Simulation summary

Crystal  Space group  experiment  Theory  Bulk modulus K [GPa]
cubic EuB₆ (europium hexaboride)  Pm3̄m  bulk modulus 167 GPa (200 K, from elastic constants)  optB88-vdW  155